Computed values

DFT-PBEsol gives O3-potassium chromium disulfide a net magnetic moment of 0.75 μB per atom.
vdW-DF predicts that beta-manganese dioxide (P42/mnm) (remark: not the ground state) has a formation energy of -1.89 eV per atom. Experimentally, it has a formation enthalpy of -520.03 kJ/mol, or -1.7966 eV/atom (pyrolusite, 298 K).
DFT (r2SCAN) predicts that FePt3 (P4/mmm) (at p = 4.5 GPa) has a net magnetic moment of 0.00 μB per atom. Measurements on FePt3 (disordered, Fm-3m) at ambient pressure find a saturation moment per atom of 1 μB (disordered by plastic deformation, 24.9 at.% Fe).
DFT-PBE predicts that hcp Al (P63/mmc) (remark: without LO-TO splitting) has a highest zone-center phonon frequency of 295 cm⁻¹.
PET-OMAD-S (machine-learned potential) gives GaAl2NP2 (I-4m2) a formation energy of -0.60 eV per atom.
r2SCAN+D3(BJ) gives Nb2CN (Pm) a volume of 10.9 Å³ per atom.
DFT-PBE gives FeCo2Ni (C2/m) (-1.5% [010] uniaxial strain) a volume of 11.1 Å³ per atom.
MACE-MPA-0 (machine-learned potential) gives RuCuAl4 (P4/mmm) (-1% equibiaxial strain in (001)) a volume of 16.3 Å³ per atom.
optB88-vdW predicts that cubic perovskite BTO (-0.75% equibiaxial strain in (001)) has a calculated band gap of 1.67 eV. Measurements on unstrained BaTiO3 (Pm-3m) find a band gap of 3.41 eV (thermal gap from high-temperature equilibrium conductivity (above 600 C), conductivity minimum vs PO2).
rev-vdW-DF2 gives K2Hg3Pb2S8 (C2) a calculated band gap of 0.78 eV.
DFT-PBEsol gives trirutile magnesium tantalate (at p = 12 GPa) a lattice constant a of 4.629 Å, a lattice constant c of 9.058 Å, a density of 8.251 g/cm³, a mean distance to the nearest neighbour of 1.968 Å, a shortest distance from Ta to its first shell of neighbours of 1.959 Å and a longest distance from Ta to its first shell of neighbours of 1.976 Å. Experimentally, MgTa2O6 (trirutile, P42/mnm) at ambient pressure has a = 4.713, c = 9.187 Å.
HSE06+D3(BJ) gives delafossite LaCuO2 (R-3m) (+1.5% equibiaxial strain in (0001)) a calculated band gap of 3.84 eV.
DFT (r2SCAN) gives ordered Sn0.25Si0.75 (P21/m) a lowest optical phonon at the zone centre (negative if imaginary) of 27.36 cm⁻¹.
MS2 gives LaYO3 (lanthanum yttrium oxide) (R-3c) a volume of 15.3 Å³ per atom.
MACE-MPA-0 (machine-learned potential) predicts that V2Nb2MoC5 (R-3m) has a shear modulus (Hill average) of 165.2 GPa, a Young's modulus (Hill average) of 423.5 GPa, an elastic constant C11 of 537.8 GPa, an elastic constant C12 of 192.6 GPa, an elastic constant C13 of 247.6 GPa and an elastic constant C33 of 455.8 GPa.
DFT (LDA) predicts that AlAg (R-3m) has a volume of 15.7 Å³ per atom.